| crystal | system | functional | remark | quadrupole interaction constant C_Q of the ⁷¹Ga nucleus [MHz] |
|---|---|---|---|---|
| a-In–Ga–Zn–O with cation ratio In:Ga:Zn = 2:2:1 | Ga atom (bonded to 5 O; 3.76 Å from the defect) at interstitial H (charge +1; as a hydroxyl; nearest metals Ga at 2.3 Å, Ga at 2.5 Å, Ga at 2.5 Å, In at 2.6 Å and Zn at 3.0 Å) | LAK on r2SCAN geometries | such values missed their lab check; a learned potential made the glass | -13.7 |
| amorphous InGaZnO4 (cooled at 270 K/ps) | Ga atom (bonded to 4 O at 1.82 to 1.89 Å), defect-free, quenched sample 5 | r2SCAN with semicore states | such values missed their lab check; a learned potential made the glass | -17.1 |
| amorphous Ga2O3 | Ga atom (bonded to 4 O; 3.54 Å from the defect) at interstitial H (charge +1; as a hydroxyl; nearest metals Ga at 2.4 Å, Ga at 2.5 Å, Ga at 3.0 Å, Ga at 3.3 Å and Ga at 3.4 Å) | LAK on r2SCAN geometries | such values missed their lab check; a learned potential made the glass | -18.4 |
| indium gallium oxide (amorphous, 1 In per 5 Ga) | Ga atom (bonded to 5 O; 3.46 Å from the defect) at interstitial H (charge +1; as a hydroxyl; nearest metals Ga at 2.3 Å, Ga at 2.6 Å, Ga at 2.6 Å, Ga at 2.7 Å and Ga at 2.9 Å) | LAK on r2SCAN geometries | such values missed their lab check; a learned potential made the glass | 22.0 |
| indium gallium oxide (amorphous, 2 In per 1 Ga) | Ga atom (bonded to 4 O at 1.81 to 1.92 Å), quenched sample no. 1, free of defects | LAK on r2SCAN geometries | such values missed their lab check; a learned potential made the glass | -24.0 |
| a-In–Ga–Zn–O with cation ratio In:Ga:Zn = 1:3:2 | Ga atom (bonded to 4 O; 3.00 Å from the defect) at interstitial H (charge -1; as H on metal; nearest metals Ga at 1.5 Å, Zn at 2.6 Å, Ga at 3.0 Å, Ga at 3.0 Å and Ga at 3.1 Å) | HSE06 on r2SCAN geometries | such values missed their lab check; a learned potential made the glass; usually not the lowest form at this charge; the sign means little, as η is near 1 | -14.9 |
| a-In–Ga–Zn–O with cation ratio In:Ga:Zn = 2:1:1 | Ga atom (bonded to 4 O; to 5 O without the defect; 2.50 Å from the defect) at an O vacancy (charge +2; the missing O was bonded to 2 In and 2 Ga; nearest metals In at 2.2 Å, In at 2.5 Å, Ga at 2.5 Å, Ga at 2.6 Å and In at 3.0 Å) | LAK on r2SCAN geometries | such values missed their lab check; a learned potential made the glass; includes a lasting rearrangement of the glass; the sign means little, as η is near 1 | -17.6 |